DFT results

We ran DFT (PBEsol) on a 2-atom Co cluster adsorbed on Si(111) whose top Si atoms each carry one CH3 (non-reacted adsorption configuration) (remark: the same calculation in r2SCAN+rVV10 missed its lab check; may include a change of the surface itself; an atom lies within the surface; a much lower form may have been missed; the flat form isn't level) and found that its energy of the heaped or upright form less the flat-lying form is 5.93 eV. We ran LAK on r2SCAN geometries on a Ga atom (neighbours O at 1.88, 1.90 and 1.90 Å; H at 2.13 Å; nearest metal Zn at 2.72 Å; 1.7 Å from the defect) with the most spin in its sphere at an O vacancy holding one H (charge 0; as H on metal; the missing O was bonded to 1 Ga and 2 Zn; nearest metals Ga at 1.7 Å, Zn at 1.8 Å, Zn at 2.2 Å, Zn at 2.6 Å and Ga at 3.2 Å) in amorphous mixed oxide of indium, gallium and zinc in the atomic proportions 1:3:6 (remark: not checked against measurements; a learned potential made the glass; the isotropic part lacks core polarization; this form is never the stable one in HSE06) and found that its ⁶⁹Ga isotropic hyperfine coupling constant is 2396 MHz, its gallium-69 principal hyperfine value of least magnitude is 2325 MHz, its ⁶⁹Ga hyperfine principal value (intermediate in magnitude) is 2327 MHz and its largest-magnitude principal value of the ⁶⁹Ga hyperfine tensor is 2535 MHz. When the initial uptake of MoCl5 after the inhibitor butanal (100 Pa; a layer with a one-molecule gap in each cell wherever it stays) on bare Mo(110) versus amorphous SiO2 with 4.1 OH per nm² (precursor at 10 Pa) is calculated with transition-state theory on rev-vdW-DF2//r2SCAN+rVV10 (no better than guessing on published processes) (remark: this method missed its lab check on sticking probabilities; first steps on ideal surfaces, not a film's selectivity; one patch of a glass that a learned potential made; the limits are for a further step that takes 1 s or no time; the slab has a lower form; this approach missed its lab check on selectivity; uptake on Mo(110) is rough; uptake on SiO2 may be too low), the lower bound on the orders of magnitude by which uptake is faster on Mo(110) than on SiO2 at 250 °C is -3.7, the lower bound on the orders of magnitude by which uptake is faster on Mo(110) than on SiO2 at 400 °C is -2.9, the lower bound on the orders of magnitude by which uptake is faster on Mo(110) than on SiO2 at 550 °C is -3.6, the upper bound on log10 of the uptake-rate ratio, Mo(110) to SiO2, at 250 °C is 2.0, the upper bound on log10 of the uptake-rate ratio, Mo(110) to SiO2, at 400 °C is 2.5 and the upper bound on log10 of the uptake-rate ratio, Mo(110) to SiO2, at 550 °C is 2.6. When the gas-phase ion-pair formation e⁻ + SnEtCl → SnCl⁻ + C2H5⁺ + e⁻ is calculated with PBE0-D3(BJ)//ωB97X-D3(BJ) (remark: not checked against measurements), the minimum energy thermochemically required for the reaction at 0 K is 8.87 eV.